NiC4N2H8O4 (C2/m), F substituting for O, 1 in 8
functional: r2SCAN+rVV10
substitution energy E_sub: 1.20 eV